Computed values

LiTiON (Pmmn) was studied in r2SCAN+rVV10, where its volume equals 9.0 Å³/atom.
Within r2SCAN meta-GGA, CoAl3O6 (Pc) is found to have a volume of 8.5 Å³/atom.